compound	space group	case	theory	remark	result
niobium(III) nitride	P-6m2	Ge substitutional on N, rich limits set by the pure elements or spontaneous vacancies, ignoring other compounds	PBEsol on r2SCAN geometries	not checked against measurements	solution energy (Nb-rich, Ge from bulk Ge) 3.74 eV; solution energy (N-rich, Ge from bulk Ge) 6.40 eV
columbium carbide	Fm-3m	Ta interstitial defect	PBEsol on r2SCAN geometries	not checked against measurements; the ideal crystal is unstable in this method; it pushes an atom of Nb off its site	solution energy (against bulk Ta) 10.23 eV
nickel disilicide	Fm-3m	Co substitutional on Si	r2SCAN	not checked against measurements	solution energy (against bulk Co and bulk Si) -0.29 eV
TiRu	Pm-3m	Rh substitutional on Ru	r2SCAN	not checked against measurements	solution energy (against bulk Rh and bulk Ru) -0.02 eV
niobium trialuminide	I4/mmm	Fe substitutional on Nb	RPBE on r2SCAN geometries	not checked against measurements	solution energy (against bulk Fe and bulk Nb) 1.35 eV
AlTi2C	P63/mmc	Ir substitutional on Al	optB86b-vdW on r2SCAN geometries	not checked against measurements	solution energy (against bulk Ir and bulk Al) 0.52 eV
added rhodium atom in amorphous SiOₓ at x = 1.5	-	charge +2, Fermi level at mid-gap, mean over cells' lowest sites	r2SCAN	not checked against measurements; the glass is a bond-switching model; the glass settled further in some cells; charge or spin leaves the guest in some cells	solution energy (against bulk Rh) 3.90 eV; solution energy (against a free Rh atom) -1.51 eV
Re	P63/mmc	interstitial F, most stable site, F next to 4 Re, F taken from HF with release of H2	r2SCAN+rVV10 on rescaled r2SCAN geometries	not checked against measurements	solution energy (without zero-point energy) 4.56 eV; solution energy (with zero-point energy from r2SCAN) 4.54 eV
WC	P-6m2	Cr on W's site, rich limits set by the pure elements or spontaneous vacancies, ignoring other compounds	r2SCAN	not checked against measurements	solution energy (W-rich, Cr from bulk Cr) 1.04 eV; solution energy (C-rich, Cr from bulk Cr) 0.58 eV
Pt atom inserted into amorphous ZrB2	-	relaxed from the largest voids, mean over sites	r2SCAN	not checked against measurements; a learned potential made the glass	solution energy (against bulk Pt) -0.88 eV
hafnium(IV) carbide	Fm-3m	Sn substitutional on C, rich limits set by the pure elements or spontaneous vacancies, ignoring other compounds	r2SCAN	not checked against measurements	solution energy (Hf-rich, Sn from bulk Sn) 5.53 eV; solution energy (C-rich, Sn from bulk Sn) 6.97 eV
Ru2Al3	I4/mmm	P trapped at a vacancy of Al, the lowest of the inequivalent Al sites, P next to 5 Ru and 5 Al, including the vacancy's formation, P taken from PH3 with release of H2, removed Al referred to the pure element	r2SCAN+rVV10 on rescaled r2SCAN geometries	not checked against measurements	solution energy (without zero-point energy) -0.29 eV; solution energy (with zero-point energy from r2SCAN) -0.48 eV